Calculated properties

GGA-PBEsol predicts that the (001) surface of Cu2GaAlO4 in Pnnm (4.4 Å film) has a surface energy of 1.34 J m⁻². GGA-PBEsol gives CoNi2Si6(100) in Immm, No. 71 (7.6 Å film) a surface energy of 1.63 J m⁻². LDA predicts that Hf2Ti7(010) in Amm2, No. 38 (6.8 Å film) has a surface energy of 2.41 J m⁻². LDA gives the (110) surface of ZnO in F-43m (8.2 Å film) (remark: doubtful: it includes the strain energy of another functional's geometry) a surface energy of 1.12 J m⁻². PET-OMat-S (machine-learned potential) predicts that Mn2AlB2 MAB phase(100) in Cmmm, No. 65 (8.6 Å film) has a surface energy of 3.01 J m⁻². PET-OMat-S (machine-learned potential) predicts that the (100) surface of MoRuGe2 in P21 (4.9 Å film) (remark: doubtful) has a surface energy of 1.61 J m⁻². Experiment gives SiO2 (phase not stated) a mean surface energy of 0.287 J/m² (surface free energy in vacuo). GGA-PBEsol gives the (100) surface of SiO2 in P21 (4.4 Å film) a surface energy of 0.55 J m⁻². GGA-PBE predicts that PbRuO4(100) in P-42_1m, No. 113 (4.7 Å film) has a surface energy of 0.27 J m⁻². GGA-PBE predicts that W3GeSi5(001) in C2, No. 5 (13.3 Å film) (remark: doubtful: it includes the strain energy of another functional's geometry) has a surface energy of 1.95 J m⁻². SevenNet-l3i5 (machine-learned potential) predicts that rock-salt BaSe(001) (6.6 Å film) has a surface energy of 0.24 J m⁻². MACE-MPA-0 (machine-learned potential) gives Co2HfSi2(100) in I4/mmm, No. 139 (5.5 Å film) a surface energy of 2.42 J m⁻². CHGNet 0.3.0 (machine-learned potential) predicts that the (101) surface of RbFe2As2 in I4/mmm (3.6 Å film) has a surface energy of 0.60 J m⁻². CHGNet 0.3.0 (machine-learned potential) gives the (10-10) surface of Cd5MgS5Se in P31m (12.4 Å film) a surface energy of 0.20 J m⁻². LDA predicts that RuCuAl4(100) in I422, No. 97 (11.9 Å film) (remark: doubtful: it includes the strain energy of another functional's geometry) has a surface energy of 1.99 J m⁻². GGA-PBE predicts that tetragonal zircon BiVO4(110) (10.5 Å film) has a surface energy of 0.43 J m⁻². GGA-PBEsol gives AlBN2(010) in Cm, No. 8 (5.3 Å film) a surface energy of 1.94 J m⁻².